Calculated properties

Ag4Al (space group Immm) was studied in SevenNet-l3i5 (machine-learned potential), where its isotropic shear modulus μ (Hill approximation) equals 16.56 GPa, its isotropic Young's modulus in the Voigt–Reuss–Hill (VRH) scheme equals 46.85 GPa, its ν_H equals 0.415, its longitudinal sound velocity v_l (polycrystalline) equals 3.608 km/s, its transverse elastic wave velocity in the polycrystal equals 1.377 km/s and its θ_D from elastic constants equals 179.3 K.
Within PET-MAD-S 1.6 (machine-learned potential), Cd4SrO5 (space group I4/m) is found to have an isotropic shear modulus μ (Hill approximation) of 53.53 GPa, an isotropic Young's modulus in the Voigt–Reuss–Hill (VRH) scheme of 140.6 GPa, a stiffness matrix element C11 of 205.3 GPa, a stiffness matrix element C12 of 99.43 GPa, a stiffness matrix element C13 of 83.73 GPa and a stiffness matrix element C33 of 186.0 GPa.
Within PET-OMat-S (machine-learned potential), Zn3S2Te (space group I-4m2) is found to have an isotropic shear modulus μ (Hill approximation) of 26.62 GPa, an isotropic Young's modulus in the Voigt–Reuss–Hill (VRH) scheme of 69.08 GPa, a stiffness matrix element C11 of 104.7 GPa, a stiffness matrix element C12 of 22.31 GPa, a stiffness matrix element C13 of 44.67 GPa and a stiffness matrix element C33 of 78.48 GPa.
Al3P2Sb (space group Imm2) was studied in PET-OMAD-S (machine-learned potential), where its isotropic shear modulus μ (Hill approximation) equals 36.68 GPa, its isotropic Young's modulus in the Voigt–Reuss–Hill (VRH) scheme equals 93.65 GPa, its ν_H equals 0.277, its Vickers hardness (empirical model) equals 5.538 GPa, its longitudinal sound velocity v_l (polycrystalline) equals 6.099 km/s and its transverse elastic wave velocity in the polycrystal equals 3.389 km/s.
Within PET-OMat-S (machine-learned potential), Ca2Rh3Mg (space group R-3m) is found to have an isotropic shear modulus μ (Hill approximation) of 32.16 GPa, an isotropic Young's modulus in the Voigt–Reuss–Hill (VRH) scheme of 86.03 GPa, a stiffness matrix element C11 of 149.1 GPa, a stiffness matrix element C12 of 81.90 GPa, a stiffness matrix element C13 of 49.79 GPa and a stiffness matrix element C33 of 139.5 GPa.
Within PET-OMat-S (machine-learned potential), Zr2Nb2SnGe (space group Cmcm) is found to have an isotropic shear modulus μ (Hill approximation) of 51.64 GPa, an isotropic Young's modulus in the Voigt–Reuss–Hill (VRH) scheme of 136.9 GPa, a highest zone-center phonon frequency of the computed cell of 260.3 cm⁻¹, a ν_H of 0.326, a longitudinal sound velocity v_l (polycrystalline) of 5.101 km/s and a transverse elastic wave velocity in the polycrystal of 2.595 km/s.
Ga2AlPAs2 (space group P3m1) was studied in GFN1-xTB (tight binding), where its isotropic shear modulus μ (Hill approximation) equals 31.41 GPa, its isotropic Young's modulus in the Voigt–Reuss–Hill (VRH) scheme equals 80.19 GPa, its stiffness matrix element C11 equals 110.2 GPa, its stiffness matrix element C12 equals 41.67 GPa, its stiffness matrix element C13 equals 32.54 GPa and its stiffness matrix element C33 equals 104.8 GPa.
Within PET-MAD-S 1.6 (machine-learned potential), YScCS (space group P63mc) is found to have an isotropic shear modulus μ (Hill approximation) of 80.91 GPa, an isotropic Young's modulus in the Voigt–Reuss–Hill (VRH) scheme of 193.4 GPa, a stiffness matrix element C11 of 209.3 GPa, a stiffness matrix element C12 of 54.06 GPa, a stiffness matrix element C13 of 46.15 GPa and a stiffness matrix element C33 of 243.0 GPa.
CaLaZnSbO6 (space group Cm) was studied in GGA-PBEsol, where its isotropic shear modulus μ (Hill approximation) equals 49.06 GPa, its isotropic Young's modulus in the Voigt–Reuss–Hill (VRH) scheme equals 132.2 GPa, its ν_H equals 0.347, its longitudinal sound velocity v_l (polycrystalline) equals 5.815 km/s and its transverse elastic wave velocity in the polycrystal equals 2.813 km/s.
Within vdW-DF2, Cs2RbInF4 (space group P2/m) is found to have an isotropic shear modulus μ (Hill approximation) of 10.90 GPa, an isotropic Young's modulus in the Voigt–Reuss–Hill (VRH) scheme of 28.91 GPa, a ν_H of 0.326, a longitudinal sound velocity v_l (polycrystalline) of 3.123 km/s and a transverse elastic wave velocity in the polycrystal of 1.586 km/s.
Within PET-OMAD-S (machine-learned potential), RbIrTe2 (space group P-3m1) is found to have an isotropic shear modulus μ (Hill approximation) of 26.55 GPa, an isotropic Young's modulus in the Voigt–Reuss–Hill (VRH) scheme of 67.50 GPa, a stiffness matrix element C11 of 102.9 GPa, a stiffness matrix element C12 of 37.73 GPa, a stiffness matrix element C13 of 27.18 GPa and a stiffness matrix element C33 of 65.91 GPa.
Ca2In2I3Cl3 (space group Cm) was studied in SevenNet-l3i5 (machine-learned potential), where its isotropic shear modulus μ (Hill approximation) equals 6.80 GPa, its isotropic Young's modulus in the Voigt–Reuss–Hill (VRH) scheme equals 16.93 GPa, its highest zone-center phonon frequency of the computed cell equals 198.8 cm⁻¹, its ΔH_mix relative to CaInCl3 (Cmcm) and CaInI3 (Cmcm) equals 0.216 meV/atom, its ν_H equals 0.244 and its longitudinal sound velocity v_l (polycrystalline) equals 2.345 km/s.
Within PET-MAD-S 1.6 (machine-learned potential), V2Ag (space group Fmmm) is found to have an isotropic shear modulus μ (Hill approximation) of 44.02 GPa, an isotropic Young's modulus in the Voigt–Reuss–Hill (VRH) scheme of 120.0 GPa, a ν_H of 0.363, a longitudinal sound velocity v_l (polycrystalline) of 5.093 km/s, a transverse elastic wave velocity in the polycrystal of 2.362 km/s and a θ_D from elastic constants of 323.2 K.
Within SevenNet-0+D3(BJ) (machine-learned potential), Al7GaC2O8 (space group Cm) is found to have an isotropic shear modulus μ (Hill approximation) of 50.17 GPa, an isotropic Young's modulus in the Voigt–Reuss–Hill (VRH) scheme of 133.4 GPa, a highest zone-center phonon frequency of the computed cell of 867.0 cm⁻¹, a ΔH_mix relative to Al4CO4 (Cmc21) and Ga4CO4 (Cmc21) of -1.510 meV/atom, a ν_H of 0.329 and a longitudinal sound velocity v_l (polycrystalline) of 8.097 km/s.
Within PET-MAD-S 1.6 (machine-learned potential), InB4NAs4 (space group R3m) is found to have an isotropic shear modulus μ (Hill approximation) of 90.37 GPa, an isotropic Young's modulus in the Voigt–Reuss–Hill (VRH) scheme of 218.6 GPa, a stiffness matrix element C11 of 269.0 GPa, a stiffness matrix element C12 of 54.95 GPa, a stiffness matrix element C13 of 43.63 GPa and a stiffness matrix element C33 of 305.7 GPa.
CdHfN2 (space group P3m1) was studied in SevenNet-0 (machine-learned potential), where its isotropic shear modulus μ (Hill approximation) equals 48.44 GPa, its isotropic Young's modulus in the Voigt–Reuss–Hill (VRH) scheme equals 130.8 GPa, its stiffness matrix element C11 equals 250.9 GPa, its stiffness matrix element C12 equals 117.3 GPa, its stiffness matrix element C13 equals 85.28 GPa and its stiffness matrix element C33 equals 238.8 GPa.